First-principles data

formula & symmetry & case & theory & volume [Å³ per atom] \\
\hline
Co₃Pd₄Ni & Pmm2, no. 25 & uniaxially strained by -1% along [010] & PET-OMat-S (machine-learned potential) & 13 \\
W₂Fe₃Si & P6₃/mmc, no. 194 & parallel spin configuration & rMS-RPBEl & 12 \\
Ni₈Si & I4/mmm, no. 139 & - & DFT (PBEsol) & 10 \\
NbPd & P4/nmm, no. 129 & - & MS-PBEl & 16 \\
ordered CuAl₀.₅Ga₀.₅O₂ & R-3m, no. 166 & - & hybrid DFT (HSE06) & 10 \\
La4RhAg2In & R-3m & +1% biaxial strain in the (0001) plane & PET-OMAD-S (machine-learned potential) & 26 \\
B5PAs4 & R3m & - & GFN1-xTB (tight binding) & 13 \\
CaIrGaSn & Cmc2₁, no. 36 & at 1.5 GPa & DFT (r2SCAN) & 20 \\